Simulation summary

- C₇H₁₄BiNO₂S₂ (P2₁, monoclinic): r2SCAN+rVV10 electron effective mass 4.60 mₑ
- KVMo₂O₈ (C2/c, monoclinic): r2SCAN+U electron effective mass along a direction 3° from [001] 2.8 mₑ, me* along b 4.2 mₑ, effective electron mass at 3° to the a* axis 28 mₑ
- Hf₃Pd₂CuAl₃ (P6̄2m, hexagonal): r2SCAN meta-GGA real part of the dielectric constant at a wavelength of 633 nm 0.39, ε2 at 633 nm 28
- SrPt₂Cd₄ (P4₂/mnm, tetragonal): r2SCAN meta-GGA intensity reflection coefficient at 450 nm 53 %, intensity reflection coefficient at 550 nm 57 %, intensity reflection coefficient at 633 nm 64 %, intensity reflection coefficient at 650 nm 64 %